First-principles data

1. CH4 adsorbed on Ir(100): r2SCAN+rVV10//rev-vdW-DF2 (remark: the same calculation in rev-vdW-DF2 missed its lab check on binding energies) adsorption Gibbs free energy ΔG_ads(T, p) at T = 200 °C and p = 10 Pa, harmonic approximation 0.59 eV, adsorption Gibbs free energy ΔG_ads(T, p) at T = 300 °C and p = 10 Pa, harmonic approximation 0.75 eV, adsorption Gibbs free energy ΔG_ads(T, p) at T = 400 °C and p = 10 Pa, harmonic approximation 0.90 eV
2. wurtzite ZnO, complex of a N substitutional on O and a vacancy on the Zn sublattice (N_O–V_Zn), total spin moment of 2 μB in the +1 charge state and 1 μB in the 0 charge state, with a metastable structure in the +1 charge state: HSE06 (remark: one charge is never the lowest (negative U)) trap level Et − Ev (+/0) 1.90 eV, trap depth Ec − Et (+/0) 0.64 eV